PBEsol run on Mg3 O8 Sb2 (space group #166) (remark: doubtful: two programs disagree under PBEsol) finished: Δn (n_e − n_o) = 0.091